Computed values

| crystal | symmetry | functional | ε1 at 633 nm | imaginary part of the dielectric function at 633 nm |
|---|---|---|---|---|
| EuYIn2 | P4/mmm | r2SCAN | 1.3 | 25 |
| Au6Zn2Al | C2/m | r2SCAN | -15 | 17 |
| MnRuBe4 | F-43m | r2SCAN | 13 | 24 |
| V4W2Al3C3 | C2/c | r2SCAN | 3.4 | 14 |
| Ag2InBi2 | P2_1/m | r2SCAN+rVV10 | -22 | 26 |
| Y2Pd7Al12 | P-6 | r2SCAN | -2.1 | 19 |
| Lu6FeSb2 | P-62m | r2SCAN | 2.7 | 13 |
| Cu2Ge | P-62m | r2SCAN | -4.8 | 19 |
| Nb6WSn | Pm-3 | r2SCAN | -5.7 | 27 |
| LaFeGa3 | Pm-3m | r2SCAN | 2.8 | 20 |
| CrMnSb2 | P-3m1 | r2SCAN | 2.8 | 15 |
| MgRu2Ga2 | P4/mbm | r2SCAN | 1.4 | 26 |